Computed values

When FeLaSi [P4/nmm] (+3% biaxial strain in the (100) plane) is calculated with hybrid DFT (HSE06), the calculated band gap is 0.00 eV.

When Nb7V2 [C2/m] (at 2 GPa) is calculated with DFT (PBEsol), the calculated band gap is 0.00 eV.

When Cd2Pb4O4BrCl3 [P1] (-1.5% biaxial strain in the (010) plane) is calculated with DSH, the calculated band gap is 4.07 eV.

We ran HSE12s on Tl5Ag [I4/mcm] and found that its calculated band gap is 0.00 eV.